DFT results

Q: What does PBEsol give for monoclinic WO3 (P21/c) (remark: doubtful: this method may have relaxed the cell to another structure than the given one)?
A: The lowest zone-center optical phonon frequency (negative if imaginary) is 27.09 1/cm.

Task: estimate the r2SCAN result for rhombohedral CsYTlInI6 (No. 146).
Answer: theoretical bandgap 2.87 eV

Task: estimate the r2SCAN result for CaIn2TiO6 (R3) (at 6 GPa).
Answer: a 5.401 angstrom, unit-cell parameter c 14.28 angstrom, D_calc 5.711 g/cm^3, mean distance to the closest neighbouring atom 2.021 angstrom, shortest O–neighbor distance in the first coordination shell 1.925 angstrom and distance from oxygen to the furthest atom in its first coordination sphere 2.207 angstrom

Q: What does r2SCAN+D3(BJ)-ATM give for Na7SbO6 (R3)?
A: The low-frequency dielectric constant is 8.0.

Q: What does r2SCAN give for SrMn2Sb2 (P-3m1) (remark: not the ground state; doubtful: it relaxed to a cell whose proportions differ from the given one's by over 8%)?
A: The atomic volume is 29.1 Å^3/atom.

Q: What does HSE06+BSE give for trigonal Li2SrPbP2 (No. 164)?
A: The median optical transition energy is 2.663 eV.

Q: What does r2SCAN give for trigonal Mg2Pd3Sb (No. 164)?
A: The ρ_ph(300 K) in the ab plane is 17.78 μΩ cm, the c-axis resistivity due to electron-phonon scattering at 300 K is 16.81 μΩ cm, the electron-phonon mass enhancement parameter λ is 0.481 and the electron mean free path λ (300 K) is 7.690 nm.

Q: What does MS0 give for Rb2NaIrO6 (Fm-3m)?
A: The E_f is -1.10 eV per atom.

Q: What does TASK give for CsKTe (R-3m) (remark: doubtful)?
A: The hole conductivity effective mass (directional harmonic mean) is 4.538 m_0.

Q: What does PBEsol give for tetragonal SrScPd2Al (No. 119)?
A: The intrinsic resistivity at 300 K is 27.4 μΩ cm.

Q: What does rVV10 give for triclinic AgGaP2Se2S4 (No. 1)?
A: The CBM effective mass is 0.23 m_0.

Task: estimate the AM05 result for hexagonal Au3Ni2In (No. 187).
Answer: theoretical bandgap 0.00 eV